Computed values

compound  case  functional  remark  result
CH3N(CH2)CH2CHN(C)CH3* → CH3N(C)CHCH2N(CH2)CH2* + H* on Al/Co-terminated CoAl(110)  -  rev-vdW-DF2  this method missed its lab check  forward barrier Ea,fwd, referenced to the adsorbed reactant 0.65 eV
wurtzite GaN with Si replacing Ga at the 180° domain wall on (10-10)  IDB*-type inversion domain wall (zigzag), defect in the +1 charge state, areal defect density 1/99 Å⁻²  PBEsol on r2SCAN+rVV10 geometries  not checked against measurements; uncorrected for its images' field, which can attract the wall  trapping energy of the defect at the domain wall, positive if attractive 0.175 eV; absolute energy difference between the two domains 0.000 eV
NbCl5/α-Al2O3(0001) adsorption system, fluorinated surface with 15.3 bridging fluorine atoms/nm²  intact molecule, surface coverage 0.73 nm^-2  RPBE-D3//r2SCAN+rVV10  not checked against measurements  adsorption energy, negative when adsorption is favourable -0.39 eV
amorphous SiO2 film surface with an areal OH density of 4.1/nm²  MoCl5 adsorbed on a full inhibitor layer of bis(dimethylamino)dimethylsilane (bound by SiMe2(NMe2)2 + H* → SiC4H12N* + C2H7N; 2.1 per nm²), slab cell with a surface area of 1.45 nm²  optB88-vdW//r2SCAN+rVV10  not checked against measurements; one patch of a glass that a learned potential made; the slab has a lower form  adsorption energy for molecular (undissociated) adsorption, negative if favourable -1.03 eV